[LDA] Hg2SeS [P1] (remark: doubtful: it includes the strain energy of another functional's geometry): formation energy per atom = -0.18 eV per atom
[r²SCAN] Al₂GaIn₂P₅ [I4̄m2]: length of lattice vector a = 3.982 Å, lattice constant c = 28.30 Å, crystal density = 3.761 g/cm^3, average nearest-neighbor distance = 2.414 Å, shortest Ga–neighbor distance in the first coordination shell = 2.385 Å, maximum first-shell Ga–neighbour separation r_max = 2.385 Å
[PBEsol] Hg2SnSiBi4 [I-4]: formation energy per atom = 0.20 eV per atom
[PBEsol] AuRb₂Cl [Cmcm]: V/N = 35.4 A^3/atom
[HSE06] AgGePSe [R3m]: V/N = 23.0 A^3/atom
[HSE06] InAgSeTe [Cc]: formation energy per atom = -0.48 eV per atom
[r²SCAN] Cu2SiTe3 [Cmc21] (remark: doubtful): static dielectric constant ε_0 = 13.7
[LDA (VWN)] platinum [P6₃/mmc] (remark: doubtful: it includes the strain energy of another functional's geometry): energy relative to the face-centred cubic (fcc) structure = 30.51 meV per atom
[revPBE0] 15R-silicon carbide: calculated VBM–CBM gap = 3.61 eV; vs measured: band gap 3.02 eV (15R)
[MACE-MPA-0 (machine-learned potential)] TlAlPAs [Cc] (remark: without LO-TO splitting): highest Γ-point phonon frequency = 388 cm^-1
[MACE-MPA-0 (machine-learned potential)] ZrHf₃Ba₄O₁₂ [P4/mmm]: V/N = 15.0 A^3/atom
[r²SCAN] Au₂Y₂Te [Amm2]: calculated VBM–CBM gap = 0.00 eV
[HSE06] Sc₄CSe₃ [Cmmm]: V/N = 18.3 A^3/atom
[HSEsol] NiV₂ [Fmmm]: calculated VBM–CBM gap = 0.00 eV
[r²SCAN] ScIn2N3 [Immm]: reciprocal of the direction-averaged inverse hole effective mass = 0.453 m_0
[PBEsol] NiSrTeO₆ [P312], +2.4% biaxial strain parallel to (0001): lowest ω_opt(Γ) (< 0 if imaginary) = 121.7 cm^-1